Simulation summary

Within DFT-r2SCAN, Si-site V impurity at the 30-degree Shockley partial dislocation in Si in Fd3̄m, No. 227 (Burgers vector 1/6⟨112⟩, line along ⟨110⟩, glide plane (111), core structure: glide set, with its core atoms paired along the line, one defect per 15.4 Å of line) (remark: this method missed its lab check; for the charge and state that HSE06 prefers) is found to have a binding energy to the dislocation (positive if they attract, Fermi level 0.14 eV above the valence band) of 0.87 eV and a binding energy to the dislocation (positive if they attract, Fermi level 0.73 eV above the valence band) of 0.47 eV.
O on an interstitial site at the 90° (edge) 1/2⟨110⟩ dislocation in Ir in Fm3̄m, No. 225 (dislocation with b = 1/2⟨110⟩ lying along ⟨112⟩ in the (111) slip plane, defect–image distance 9.4 Å along the line) was studied in RPBE on PBEsol geometries (remark: the same calculation in r2SCAN missed its lab check in other metals), where its binding energy to the dislocation (positive if they attract) equals 2.01 eV.
Within HSE06 on r2SCAN geometries, carbon on the gallium sublattice at the Ga-core 30° Shockley partial dislocation in AsGa in F4̄3m, No. 216 (Burgers vector 1/6⟨112⟩, line along ⟨110⟩, glide plane (111), core structure: glide set, with its core atoms paired along the line, one defect per 16.0 Å of line) (remark: the same calculation in r2SCAN missed its lab check in Si) is found to have a binding energy to the dislocation (positive if they attract, charge 0) of 1.47 eV.
Within dielectric-dependent r2SCAN hybrid on r2SCAN geometries, Ge-site Sb at a perfect (undissociated) screw dislocation in Ge in Fd3̄m, No. 227 (Burgers vector 1/2⟨110⟩, line along ⟨110⟩, core structure: glide set, reconstructed with a double period, one defect per 16.1 Å of line) (remark: the same calculation in r2SCAN missed its lab check in Si; an electronic state is unsure) is found to have a binding energy to the dislocation (positive if they attract, charge +1) of 0.24 eV.
Substitutional Pd (W site) at the 1/2⟨111⟩ dislocation of edge character in W in Im3̄m, No. 229 (dislocation with b = 1/2⟨111⟩ lying along ⟨112⟩ in the (110) slip plane, defect–image distance 7.7 Å along the line) was studied in RPBE on PBEsol geometries (remark: the same calculation in r2SCAN missed its lab check), where its binding energy to the dislocation (positive if they attract) equals 1.23 eV.
As on Si's site at the Si core of the basal 30° Shockley partial in SiC in P63mc (4H polytype, Burgers vector 1/3⟨1-100⟩, line along ⟨11-20⟩, glide plane (0001), core structure: glide set, with its core atoms paired along the line, one defect per 12.3 Å of line) was studied in HSE06 on r2SCAN geometries (remark: the same calculation in r2SCAN missed its lab check in Si), where its binding energy to the dislocation (positive if they attract, charge +1) equals 0.76 eV.
Within DFT-PBEsol, Fe on Cu's site at the 1/2⟨110⟩ edge dislocation in Cu in Fm-3m (Burgers vector 1/2⟨110⟩, line along ⟨112⟩, glide plane (111), one defect per 8.7 Å of line) (remark: the same calculation in r2SCAN missed its lab check; only the best place tried, as it's hardly bound or is repelled) is found to have a binding energy to the dislocation (positive if they attract) of 0.00 eV.
Mg substituting for Ga at a mixed (a+c) threading dislocation in GaN in P6₃mc, No. 186 (Burgers vector b = 1/3⟨11-23⟩, ξ ∥ [0001], glide plane (11̄00), most stable core structure found, defect spacing of 10.4 Å along the dislocation line) was studied in HSE06 on r2SCAN geometries (remark: the same calculation in r2SCAN missed its lab check in Si; may not be converged with the cell's size; an atom probe ranks the edge and mixed cores the other way; the clean core glided as it trapped holes), where its binding energy to the dislocation (positive if they attract, Fermi level 1 eV above the valence band) equals 1.74 eV and its binding energy to the dislocation (positive if they attract, Fermi level 2.79 eV above the valence band) equals 0.97 eV.
Within dielectric-dependent r2SCAN hybrid on r2SCAN geometries, Si substituting for Al at a mixed (a+c) threading dislocation in AlN in P6₃mc, No. 186 (Burgers vector b = 1/3⟨11-23⟩, ξ ∥ [0001], glide plane (11̄00), most stable core structure found, defect spacing of 10.0 Å along the dislocation line) (remark: the same calculation in r2SCAN missed its lab check in Si; may not be converged with the cell's size) is found to have a binding energy to the dislocation (positive if they attract, charge +1) of 0.72 eV.
Bi on Rh's site at the 1/2⟨110⟩ 60° dislocation in Rh in Fm-3m (Burgers vector 1/2⟨110⟩, line along ⟨110⟩, glide plane (111), one defect per 8.0 Å of line) was studied in DFT-PBEsol (remark: the same calculation in r2SCAN missed its lab check in other metals), where its binding energy to the dislocation (positive if they attract) equals 1.01 eV.
S on Mo's site at the 1/2⟨111⟩ edge dislocation in Mo in Im-3m (Burgers vector 1/2⟨111⟩, line along ⟨112⟩, glide plane (110), one defect per 7.7 Å of line) was studied in r2SCAN on PBEsol geometries (remark: this method missed its lab check in other metals), where its binding energy to the dislocation (positive if they attract) equals 2.07 eV.